1. Cs6Au5Br (cesium gold bromide) (C2/m): DFT (r2SCAN) mean atoms-in-molecules (AIM) basin volume for Cs 41.3 Å³, mean atoms-in-molecules (AIM) basin volume for Au 53.0 Å³, mean atoms-in-molecules (AIM) basin volume for Br 49.3 Å³
2. Mg2V4O9 (magnesium vanadium oxide) (C2/c): r²SCAN+U principal EFG component Vzz at the Mg site 0.51 ×10²¹ V/m², electric field gradient asymmetry η at the magnesium nucleus 0.94, unsigned quadrupole coupling constant (QCC) of Mg 2.44 MHz, highest NQR transition frequency for Mg 0.652 MHz
3. AuTaTe5 (gold tantalum telluride) (Cmcm): r²SCAN+rVV10 mean atoms-in-molecules (AIM) basin volume for Au 22.3 Å³, mean atoms-in-molecules (AIM) basin volume for Ta 14.9 Å³, mean atoms-in-molecules (AIM) basin volume for Te 33.9 Å³
4. Na2Cr2SnS6 (sodium chromium tin sulfide) (C2/m): DFT (r2SCAN) m*_DOS (electrons) 3.3 m₀, effective conduction band density of states (300 K) 1.5e+20 cm⁻³, energy offset of the next same-spin conduction band 0.00 eV, effective mass of holes 2.7 m₀, density of states effective mass of holes 5.1 m₀, effective valence band density of states (300 K) 2.9e+20 cm⁻³
5. V2OF5 (C2): hybrid DFT (HSE06) maximum magnitude of the atomic-sphere moment μ(V) 1.47 μ_B, maximum magnitude of the atomic-sphere moment μ(O) 0.17 μ_B
6. Ni5Zn4Te3O18 (C2/c): r²SCAN+U formation energy from the elements -1.39 eV atom⁻¹
7. Mn2GaS4 (manganese gallium sulfide) (Fd-3m): DFT (r2SCAN) imaginary part of the interband dielectric function at 0.5 eV 23, imaginary part of the interband dielectric function at 0.75 eV 10, imaginary part of the interband dielectric function at 1 eV 3.4, imaginary part of the interband dielectric function at 1.25 eV 1.9, imaginary part of the interband dielectric function at 1.5 eV 5.3, imaginary part of the interband dielectric function at 2 eV 0.99
8. BiCa4SbS (Cmcm), 121Sb Mössbauer spectrum: r²SCAN+rVV10 Sb Mössbauer isomer shift with respect to InSb 1.37 mm/s, Sb quadrupole interaction eQV_zz 4.87 mm/s, principal EFG component Vzz at the Sb site -11.1 ×10²¹ V/m², electric field gradient asymmetry η at the antimony nucleus 0.04